Computed values

crystal, system, theory, remark, 0/-1 trap level above the Si0.75Ge0.25 valence band edge [eV], -1/-2 trap level above the Si0.75Ge0.25 valence band edge [eV]
V_Si defect in the near-interface region of SiO2-on-Si0.75Ge0.25(001) with Si0.75Ge0.25 pseudomorphically strained to Si, "within Si0.75Ge0.25, 3.5 Å from interface no. 1", HISS, one site in one model; a nearby site is lower; a lower state of another sort isn't counted; includes a wider rearrangement of the stack; the same calculation in HSE06 missed its lab check, 0.64, 1.14